{"compound": "Ga2O3 glass", "system": "reaction Ga-O + H2 → Ga-H + H-O of one molecule with one Ga-O bond, one representative bond, d(Ga–O) = 1.84 Å, forming ∠Ga–O–Ga = 99° and 129°, attacked Ga bound to 5 O, leaving O to 3 Ga", "method": "r2SCAN+rVV10", "remark": "this method missed its lab check on reaction energies; a learned potential made the glass; the search is unsure in glasses with a metal; reducing the cations instead may be far more favourable; the attacked bond doesn't fully break", "reaction free energy ΔG (T = 25 °C, p = 1 bar for each gas) [eV]": 1.45, "reaction free energy ΔG (T = 400 °C, p = 1 bar for each gas) [eV]": 1.93, "reaction free energy ΔG (T = 900 °C, p = 1 bar for each gas) [eV]": 2.58}
{"compound": "baddeleyite-type HfO2", "system": "(Al(Hf)–Ta(Hf)) defect complex, global-minimum configuration found for each charge state", "method": "HSE", "remark": "not checked against measurements", "defect relaxation volume for q = 0 [Å3]": -8.4, "slope of the defect formation energy versus biaxial strain in the (001) plane (tensile positive) for charge state 0 [meV/%]": 250, "strain derivative of the defect formation energy under uniaxial tension along [100], charge state 0 [meV/%]": 61}
{"compound": "Ga-Zn-O in the amorphous phase (Ga:Zn at. ratio 1:2)", "system": "Zn atom (bonded to 4 O; to 5 O without the defect; 3.98 Å from the defect) at an O vacancy holding two H (charge 0; as two H on metals; the missing O was bonded to 1 Ga and 3 Zn; nearest metals Zn at 2.0 Å, Ga at 2.2 Å, Zn at 2.3 Å, Zn at 2.3 Å and Ga at 3.3 Å)", "method": "LAK on r2SCAN geometries", "remark": "such values missed their lab check; a learned potential made the glass", "C_Q (e²qQ/h) of ⁶⁷Zn [MHz]": 19.0}
{"compound": "amorphous Ga-Zn oxide (Ga:Zn = 5:1)", "system": "O atom (bonded to 2 Ga and 1 Zn; 2.97 Å from the defect) at an O vacancy with one H 2.8 Å away (charge -1; as H on metal; the missing O was bonded to 3 Ga; the metals nearest to the vacant site are Ga at 1.5 Å, Ga at 1.6 Å, Ga at 2.3 Å, Ga at 2.9 Å and Ga at 3.1 Å)", "method": "LAK on r2SCAN geometries", "remark": "such values missed their lab check; a learned potential made the glass; metals trap two of the electrons", "¹⁷O quadrupole coupling constant (C_Q) [MHz]": 5.98}
{"compound": "Al2O3 on InGa3Zn2O8 (both amorphous)", "system": "O atom (bonded to 3 Al at 1.75 to 1.96 Å; 2.3 Å from the defect's centre; 5.4 Å into the amorphous Al2O3 from the other interface) at an O vacancy (charge +2; 5.2 Å into the amorphous Al2O3 from the interface) in a stack", "method": "HSE06 ΔSCF", "remark": "atoms' shifts narrowly missed their lab check; one small model of the interface", "O 1s chemical shift relative to the same atom in the absence of the defect [eV]": 0.97}
{"compound": "Si–H bond scission by HF(aq) in the SiH(SiH3)(OH)–H cluster model of Si", "system": "3 additional explicit water molecules, 1 M etchant, associative mechanism", "method": "r2SCAN-D4/SMD//B3LYP-D4", "remark": "this method missed its lab check; in ωB97M-V/SMD it lies below a neighboring minimum, so is no barrier from that side", "Gibbs energy change at 25 °C on going from the separated reactants to transition state 1 (Si-F formation accompanied by 2 H transfers) [kJ mol⁻¹]": 47.6}
{"compound": "gaseous S(NHMe)(NEtMe)⁻", "system": "doublet, in loosely held pieces, anion of: (ethylmethylamido)(methylamido)sulfur", "method": "ωB97X-D3(BJ)", "remark": "the ion is at best metastable", "S-N distance (min.) [Å]": 1.776}
{"compound": "O dangling bond on an O with a single Si neighbor near the interface of amorphous SiO2 on single-layer MoS2", "system": "0.8 Å into the a-SiO2 from interface 2", "method": "r2SCAN+rVV10", "remark": "one site in one model; includes a wider rearrangement of the stack; the same calculation in HSE06 missed its lab check", "E(+1/-1) − E_v, 1L-MoS2 [eV]": 0.51}